hydroxylated hexagonal La2O3(0001), with 10.0 OH per nm², O atom (in C8H20N2OTa; bonded to H and Ta; accepting an H bond from O) of the adsorbed product of the step O-Ta(NtBu)(NEt2)2* + H2O → O-Ta(NtBu)(NEt2)(OH)* + HNEt2 (earlier: Ta(NtBu)(NEt2)3 binds at O-H and loses NEt2 as HNEt2), coverage 0.83 per nm² by r2SCAN ΔSCF on r2SCAN+rVV10 geometries (remark: not checked against measurements; one of several forms of this termination; the surface is metastable, as it has a lower form; the product may have lower forms; a little less sure, as it converged slowly) → O 1s binding energy shift relative to O bonded to 2 H in gas-phase H2O -4.54 eV, screening term in ΔEB(O 1s) relative to O bound to 2 H in H2O(g) -3.20 eV
non-crystalline Ga-Zn oxide of metal composition Ga:Zn = 1:1, O atom (neighbours Ga at 1.86 Å (which has 3 O), Ga at 1.91 Å (4 O), Zn at 1.98 Å (4 O); 2.84 Å from the defect) at an O vacancy holding one H (charge -1; as H on metal; the missing O was bonded to 1 Ga and 3 Zn; nearest metals Ga at 1.8 Å, Zn at 2.6 Å, Zn at 2.6 Å, Zn at 2.7 Å and Ga at 2.8 Å) by r2SCAN ΔSCF (remark: not checked against measurements; a learned potential made the glass; metals trap two of the electrons; includes a lasting rearrangement of the glass; without the cell's charged background, about 0.2 eV higher per unit of positive charge) → XPS chemical shift ΔEb of the O 1s level relative to its mean in the defect-free film 0.29 eV
non-crystalline Ga-Zn oxide of metal composition Ga:Zn = 1:2, O atom (of a hydroxyl; neighbours Ga at 1.91 Å (which has 4 O), Zn at 2.02 Å (4 O); H at 0.984 Å; 0.98 Å from the defect) at interstitial H (charge +1; as a hydroxyl; nearest metals Ga at 2.5 Å, Zn at 2.5 Å, Zn at 2.8 Å, Ga at 3.0 Å and Zn at 3.3 Å) by HSE06 ΔSCF on r2SCAN geometries (remark: a learned potential made the glass; includes a lasting rearrangement of the glass; without the cell's charged background, about 0.2 eV higher per unit of positive charge) → XPS chemical shift ΔEb of the O 1s level relative to its mean in the defect-free film 1.42 eV
In-Ga-Zn oxide (amorphous, 1:3:6 metal atomic ratio), O atom (neighbours Ga at 1.83 Å (which has 4 O), Zn at 1.90 Å (4 O), Zn at 2.08 Å (4 O); 2.6 Å from the defect) at an O vacancy with one H 2.5 Å away (charge -1; as H on metal; the missing O was bonded to 1 Ga and 2 Zn; the metals nearest to the vacant site are Zn at 1.3 Å, Ga at 1.7 Å, Ga at 2.8 Å, Zn at 2.9 Å and Zn at 3.4 Å) by LAK ΔSCF on r2SCAN geometries (remark: not checked against measurements; a learned potential made the glass; metals trap two of the electrons, and in HSE06 such forms are almost never as stable as charge +1; without the cell's charged background, about 0.2 eV higher per unit of positive charge) → XPS chemical shift ΔEb of the O 1s level relative to its mean in the defect-free film -0.52 eV
uncovered (111) face of copper, O atom (in OH; bonded to H, and to 3 Cu of the surface) of the adsorbed product of the step H2O → OH* + H* (H2O dissociates at a bond to H), areal coverage of 1.14 per square nanometer by r2SCAN ΔSCF on r2SCAN+rVV10 geometries (remark: not checked against measurements; the product may have lower forms) → O 1s BE shift from O with 2 bonded H neighbors in H2O vapor (WF of the adsorbate-free surface added) -3.85 eV, O 1s binding-energy shift excluding final-state relaxation, with the pre-adsorption surface work function added (reference: O bonded to 2 H in gas-phase H2O) 1.14 eV, final-state (FS) term of the O 1s CLS (ref. O bound to 2 H in H2O gas, adsorbate-free surface WF added) -4.99 eV
beta-Ga2O3, Ag at the Ga position, charge -2, on the Ga site with 6 O at 1.94 to 2.07 Å, atom: O with 2 Ga at 1.78 Å and 1 Ag at 2.21 Å, 2.2 Å from the defect by r2SCAN ΔSCF (remark: such values missed their lab check) → O 1s XPS chemical shift vs. the equivalent site in the defect-free crystal -1.62 eV, O 1s binding energy minus its site-averaged value in the defect-free lattice -1.49 eV, initial-state term of ΔEB(O 1s) (defective minus perfect crystal, same site) -1.54 eV, final-state contribution to the O 1s core-level shift relative to the same site in the perfect crystal -0.08 eV
α-cristobalite SiO2(101) with 4.9 single silanols per nm², O atom (in a molecule with no bond to the surface; bonded to C and Si; accepting an H bond from O; one of 3 alike) of intact adsorbed SiMe(OMe)3, coverage 0.61 per nm² by PBEsol ΔSCF on r2SCAN+rVV10 geometries (remark: not checked against measurements) → core-level O 1s binding-energy shift (relative to O bonded to C and Si in gaseous SiMe(OMe)3) 0.75 eV
amorphous Al2O3 between Mo(110) electrodes with 6.2 more O per nm², O atom (bonded to 1 Al at 1.77 Å and 3 Mo at 2.08 to 2.22 Å; 3.2 Å from the defect's centre; 1.3 Å outside the electrode's outer plane) at C on O's site (0.9 Å outside the electrode's outer plane) in a stack by r2SCAN ΔSCF (remark: atoms' shifts narrowly missed their lab check; one small model of the interface; the stack has a lower, rebuilt form; includes a wider rearrangement of the stack; atoms move off their sites) → XPS binding-energy shift of O 1s from the same atom's defect-free value -0.34 eV
TaN(001)/a-Al2O3/TaN(001) stack with 4.8 extra O atoms per nm², O atom (bonded to 3 Al at 1.77 to 2.11 Å; 2.1 Å from the defect's centre; 3.4 Å into the amorphous Al2O3 from the electrode's outer plane) at an O vacancy (2.0 Å into the amorphous Al2O3 from the electrode's outer plane) in a stack by LAK ΔSCF on r2SCAN geometries (remark: atoms' shifts narrowly missed their lab check; one small model of the interface; the stack has a lower, rebuilt form; includes a wider rearrangement of the stack; the shift's zero is unsure by a few tenths of an eV) → ΔBE(O 1s) vs. the defect-free a-Al2O3 average at 3–5.5 Å from the metal 0.00 eV
Hf0.5Zr0.5O2 (orthorhombic, (100) orientation) on SiO2 (amorphous), O atom (bonded to 2 Zr at 2.06 to 2.22 Å and 2 Hf at 2.11 to 2.38 Å; 2.7 Å from the defect's centre; 2.9 Å into the orthorhombic Hf0.5Zr0.5O2 from the interface) at an O vacancy (charge +2; 4.5 Å into the orthorhombic Hf0.5Zr0.5O2 from the interface) in a stack by HSE06 ΔSCF (remark: atoms' shifts narrowly missed their lab check; one small model of the interface; the alloy is an ordered stand-in) → XPS binding-energy shift of O 1s from the same atom's defect-free value 0.60 eV
non-crystalline Ga-Zn oxide of metal composition Ga:Zn = 2:1, O atom (neighbours Ga at 1.86 Å (which has 4 O), Ga at 1.87 Å (4 O), Zn at 1.98 Å (4 O); 2.4 Å from the defect) at an O vacancy (charge +2; the missing O was bonded to 2 Ga and 1 Zn; nearest metals Zn at 1.7 Å, Ga at 2.2 Å, Ga at 2.6 Å, Ga at 3.1 Å and Zn at 3.1 Å) by HSE06 ΔSCF on r2SCAN geometries (remark: not checked against measurements; a learned potential made the glass; includes a lasting rearrangement of the glass; without the cell's charged background, about 0.2 eV higher per unit of positive charge) → XPS chemical shift ΔEb of the O 1s level relative to its mean in the defect-free film 0.62 eV
La-doped HfO2/SiO2/Si(001), O atom (bonded to 1 Si at 1.59 Å and 1 La at 2.25 Å with an angle of 143°; 3.7 Å from the defect's centre; 0.6 Å into the amorphous SiO2 from the SiO2/HfO2 interface nearest the channel's upper face) at an O vacancy with added H (charge +1; at the SiO2/HfO2 interface nearest the channel's upper face) in a stack by PBEsol ΔSCF on HSE06 geometries (remark: atoms' shifts narrowly missed their lab check; one small model of the interface; includes a wider rearrangement of the stack; atoms move off their sites) → XPS binding-energy shift of O 1s from the same atom's defect-free value -1.95 eV, initial-state part of the defect-induced O 1s BE shift (same atom, with vs. without the defect) -1.69 eV, contribution of final-state screening to the oxygen 1s XPS shift compared with the same atom without the defect -0.26 eV
bare MgO (100) substrate, O atom (bonded to C, and to Mg of the surface; one of 2 alike) of intact adsorbed Mo(CO)6, areal coverage of 0.71 per square nanometer by HSE06 ΔSCF on r2SCAN+rVV10 geometries (remark: not checked against measurements; a bond of the surface opens) → shift in O 1s binding energy from O bonded to C in gaseous hexacarbonylmolybdenum -2.36 eV
c-In2O3, defect pair of Mg at the In position and Mg at the In position, charge 0, on the In site with 6 O at 2.13 to 2.23 Å, atom: O with 1 O at 1.52 Å, 1 Mg at 2.06 Å and 2 In at 2.38 to 2.39 Å, 2.1 Å from the defect by r2SCAN ΔSCF (remark: such values missed their lab check) → EB(O 1s) − EB(O 1s, perfect crystal) 2.08 eV, initial-state component of the oxygen 1s XPS chemical shift, referenced to the defect-free host 1.83 eV, final-state relaxation contribution to the O 1s BE shift from the perfect-lattice value 0.25 eV
non-crystalline In-Zn oxide of metal composition In:Zn = 2:1, O atom (neighbours Zn at 2.05 Å (which has 5 O), In at 2.07 Å (5 O), In at 2.20 Å (5 O), In at 2.38 Å (6 O); 3.78 Å from the defect) at an O vacancy (charge 0; the missing O was bonded to 3 In and 1 Zn; nearest metals Zn at 1.8 Å, In at 1.8 Å, In at 2.5 Å, In at 2.7 Å and Zn at 3.8 Å) by LAK ΔSCF on r2SCAN geometries (remark: not checked against measurements; a learned potential made the glass) → XPS chemical shift ΔEb of the O 1s level relative to its mean in the defect-free film 0.15 eV
amorphous Al2O3 MIM capacitor with Pt(111) electrodes, O atom (bonded to 4 Al at 1.82 to 2.16 Å; 2.8 Å into the amorphous Al2O3 from the electrode's outer plane) in a stack by PBEsol ΔSCF on r2SCAN geometries (remark: atoms' shifts narrowly missed their lab check; one small model of the interface; the shift's zero is unsure by a few tenths of an eV) → O 1s core-level shift with respect to the mean binding energy in a-Al2O3 3–5.5 Å from the metal -0.14 eV, initial-state O 1s core-level BE shift (zero at the mean line 3–5.5 Å from the metal in amorphous Al2O3) 0.29 eV, final-state part of the O 1s CLS (vs. a-Al2O3 mean, 3–5.5 Å from the metal) -0.43 eV
non-crystalline In-Zn oxide of metal composition In:Zn = 1:3, O atom (neighbours Zn at 2.05 Å (which has 4 O), In at 2.07 Å (5 O), In at 2.15 Å (5 O), In at 2.39 Å (5 O); 3.62 Å from the defect) at an O vacancy holding one H (charge -1; as H on metal; the missing O was bonded to 2 In and 2 Zn; nearest metals Zn at 1.9 Å, In at 1.9 Å, Zn at 2.1 Å, In at 2.4 Å and Zn at 2.7 Å) by r2SCAN ΔSCF (remark: not checked against measurements; a learned potential made the glass; it may ionize in a larger cell; metals trap two of the electrons, and in HSE06 such forms are almost never as stable as charge +1; without the cell's charged background, about 0.2 eV higher per unit of positive charge) → XPS chemical shift ΔEb of the O 1s level relative to its mean in the defect-free film -0.01 eV
SiO2/Si(001) stack compressed biaxially by 1.5%, O atom (bonded to 2 Si at 1.60 to 1.71 Å with an angle of 140°; 3.0 Å from the defect's centre; 1.8 Å into the amorphous SiO2 from the interface) at interstitial O (charge -1; spin moment 1 μB; 4.1 Å into the amorphous SiO2 from the interface) in a stack by PBEsol ΔSCF on HSE06 geometries (remark: atoms' shifts narrowly missed their lab check; one small model of the interface; the mean of any spin-split line; includes a wider rearrangement of the stack; atoms move off their sites; a lower structure may be missing; not converged with the cell's size) → ΔBE(O 1s) vs. the interior mean of defect-free amorphous SiO2 -1.94 eV
all-amorphous ZrO2-on-Al2O3 stack, O atom (bonded to 1 Al at 1.86 Å and 2 Zr at 2.09 to 2.14 Å; 2.3 Å from the defect's centre; 0.1 Å into the amorphous ZrO2 from the interface) at an O vacancy (charge +2; 1.8 Å into the amorphous ZrO2 from the interface) in a stack by HSE06 ΔSCF (remark: atoms' shifts narrowly missed their lab check; one small model of the interface; includes a wider rearrangement of the stack) → XPS binding-energy shift of O 1s from the same atom's defect-free value 0.84 eV
Al2O3(0001) (α phase, clean surface), O atom (bonded to C, and to Al of the surface; O-C 1.24 Å, O-surface Al 1.95 Å) of intact adsorbed dicobalt hexacarbonyl tert-butylacetylene, areal coverage of 0.73 per square nanometer by PBEsol ΔSCF on r2SCAN+rVV10 geometries (remark: not checked against measurements; a bond of the surface opens; less sure, as electrons probably drifted into a level that the hole pulls down) → core-level O 1s binding-energy shift (relative to O bonded to C in gaseous CCTBA) -1.77 eV
uncovered (110) face of molybdenum, O atom (in C14H20HfO; bonded to C and Hf) of reacted Hf(MeCp)2Me(OMe) (rearranged), areal coverage of 0.65 per square nanometer by RPBE ΔSCF on r2SCAN+rVV10 geometries (remark: not checked against measurements; other products may be lower) → core-level O 1s binding-energy shift (relative to O bonded to C and Hf in gaseous Hf(MeCp)2Me(OMe), after adding the adsorbate-free surface's work function) -0.61 eV
monoclinic HfO2(001) on amorphous SiO2, O atom (bonded to 1 Si at 1.80 Å and 2 Hf at 2.03 to 2.12 Å; 3.4 Å from the defect's centre; at the interface) at an O vacancy (charge -2; 3.4 Å into the monoclinic HfO2 from the interface) in a stack by PBEsol ΔSCF on HSE06 geometries (remark: atoms' shifts narrowly missed their lab check; one small model of the interface) → XPS binding-energy shift of O 1s from the same atom's defect-free value 0.06 eV, initial-state part of the defect-induced O 1s BE shift (same atom, with vs. without the defect) 0.01 eV, contribution of final-state screening to the oxygen 1s XPS shift compared with the same atom without the defect 0.05 eV
all-amorphous Al2O3-on-InGa3Zn2O8 stack, O atom (bonded to 2 Al at 1.80 to 1.88 Å, 1 Ga at 1.86 Å and 1 Zn at 1.99 Å; 4.6 Å from the defect's centre; 0.1 Å into the amorphous Al2O3 from the interface) at an O vacancy (charge +2; 0.2 Å into the amorphous InGa3Zn2O8 from the interface) in a stack by r2SCAN ΔSCF on HSE06 geometries (remark: atoms' shifts narrowly missed their lab check; one small model of the interface; includes a wider rearrangement of the stack) → XPS binding-energy shift of O 1s from the same atom's defect-free value 1.13 eV
GeO2 on Ge(001), O atom (bonded to 1 H at 1.00 Å and 2 Ge at 1.81 to 2.06 Å; bonded to the added H; 1.9 Å into the amorphous GeO2 from the interface) at interstitial H (charge -1; 1.0 Å into the amorphous GeO2 from the interface) in a stack by r2SCAN ΔSCF on HSE06 geometries (remark: atoms' shifts narrowly missed their lab check; one small model of the interface; includes a wider rearrangement of the stack; atoms move off their sites; the H stays a proton, with its electrons on the stack's own atoms) → XPS binding-energy shift of O 1s from the same atom's defect-free value 0.61 eV
SiO2/4H-SiC(11-20) interface, O atom (bonded to 1 H at 1.00 Å, 1 C at 1.49 Å and 1 Si at 1.90 Å; bonded to the added H; 0.6 Å into the amorphous SiO2 from the interface) at an O vacancy with added H (charge +1; 0.7 Å into the amorphous SiO2 from the interface) in a stack by r2SCAN ΔSCF on HSE06 geometries (remark: atoms' shifts narrowly missed their lab check; one small model of the interface; the passivant doesn't stay bonded at the defect) → ΔBE(O 1s) vs. the interior mean of defect-free amorphous SiO2 2.15 eV
Ti3AlC(001)–amorphous HfO2–Ti3AlC(001) junction, O atom (bonded to 1 Ti at 2.01 Å and 2 Hf at 2.02 to 2.16 Å; 2.8 Å from the defect's centre; 2.2 Å into the amorphous HfO2 from the electrode's outer plane) at C on O's site (0.4 Å outside the electrode's outer plane) in a stack by LAK ΔSCF on r2SCAN geometries (remark: atoms' shifts narrowly missed their lab check; one small model of the interface; includes a wider rearrangement of the stack; atoms move off their sites; the stack's own moments are left out; the shift's zero is unsure by a few tenths of an eV) → ΔBE(O 1s) vs. the defect-free a-HfO2 average at 3–5.5 Å from the metal -0.59 eV
In-Ga-Zn oxide (amorphous, 1:1:2 metal atomic ratio), O atom (neighbours Zn at 1.88 Å (which has 3 O), Zn at 1.98 Å (4 O), Zn at 2.07 Å (4 O), In at 2.17 Å (6 O); 3.48 Å from the defect) at an O vacancy with one H 4.3 Å away (charge -1; as H on metal; the missing O was bonded to 2 In and 2 Zn; the metals nearest to the vacant site are In at 1.7 Å, Zn at 1.9 Å, Zn at 2.0 Å, Zn at 2.6 Å and Zn at 3.3 Å) by HSE06 ΔSCF on r2SCAN geometries (remark: not checked against measurements; a learned potential made the glass; it may ionize in a larger cell; metals trap two of the electrons, and in HSE06 such forms are almost never as stable as charge +1; includes a lasting rearrangement of the glass; without the cell's charged background, about 0.2 eV higher per unit of positive charge) → XPS chemical shift ΔEb of the O 1s level relative to its mean in the defect-free film 0.16 eV
all-amorphous Al2O3-on-InGaZn4O7 stack, O atom (bonded to 2 Al at 1.77 to 1.82 Å and 1 In at 2.32 Å; bonded to the added In; 1.8 Å into the amorphous Al2O3 from the interface) at In on Al's site (charge 0; 2.1 Å into the amorphous Al2O3 from the interface) in a stack by r2SCAN ΔSCF on HSE06 geometries (remark: atoms' shifts narrowly missed their lab check; one small model of the interface) → XPS binding-energy shift of O 1s from the same atom's defect-free value 0.40 eV
SiO2 on strained Si0.75Ge0.25(110) lattice-matched in plane to Si, O atom (bonded to 1 Si at 1.60 Å and 1 P at 1.60 Å with an angle of 148°; bonded to the added P; 3.0 Å into the amorphous SiO2 from the interface) at a Si dangling bond (backed by three O) with P in place of the Si (charge 0; 4.3 Å into the amorphous SiO2 from the interface) in a stack by HSE06 ΔSCF (remark: atoms' shifts narrowly missed their lab check; one small model of the interface) → XPS binding-energy shift of O 1s from the same atom's defect-free value 0.00 eV
non-crystalline Ga-Zn oxide of metal composition Ga:Zn = 5:1, O atom (neighbours Ga at 1.89 Å (which has 4 O), Ga at 1.91 Å (5 O), Ga at 2.05 Å (5 O); 2.55 Å from the defect) at an O vacancy (charge +2; the missing O was bonded to 3 Ga and 1 Zn; nearest metals Ga at 1.9 Å, Ga at 2.3 Å, Zn at 2.5 Å, Ga at 2.8 Å and Ga at 3.0 Å) by r2SCAN ΔSCF (remark: not checked against measurements; a learned potential made the glass; includes a lasting rearrangement of the glass; without the cell's charged background, about 0.2 eV higher per unit of positive charge) → XPS chemical shift ΔEb of the O 1s level relative to its mean in the defect-free film 0.55 eV
bare Ta(110), O atom (in ORu; bonded to Ru, and to 2 Ta of the surface) of reacted RuO4 (split into ORu (on Ta) and 3 × O (on Ta)), coverage 0.81 per nm² by r2SCAN ΔSCF on r2SCAN+rVV10 geometries (remark: not checked against measurements; other products may be lower) → O 1s binding energy shift relative to O bonded to Ru in gas-phase RuO4 (work function of the adsorbate-free surface added) -3.93 eV, O 1s BE shift, initial-state part (adsorbate-free surface WF added, reference: O bonded to Ru in gas-phase RuO4) -1.19 eV, O 1s BE shift due to final-state effects, referenced to O bound to Ru in RuO4 vapor (WF of the adsorbate-free surface added to the BE) -2.74 eV
Si4O5N2 film on the Si(001) substrate, O atom (bonded to 2 Si at 1.64 to 1.70 Å with an angle of 152°; 2.5 Å from the defect's centre; 2.7 Å into the amorphous Si4O5N2 from the interface) at an O vacancy with added F (charge +1; 0.3 Å into the amorphous Si4O5N2 from the interface) in a stack by HSE06 ΔSCF (remark: atoms' shifts narrowly missed their lab check; one small model of the interface) → XPS binding-energy shift of O 1s from the same atom's defect-free value 0.95 eV